Computed values

Q: What does r²SCAN+rVV10 give for TlGeI<sub>3</sub> (Pnma, #62)?
A: The formation enthalpy is -0.5 eV atom⁻¹.

Q: What does rev-vdW-DF2 give for LuSI (Pmmn, #59)?
A: The formation enthalpy is -1.8 eV atom⁻¹.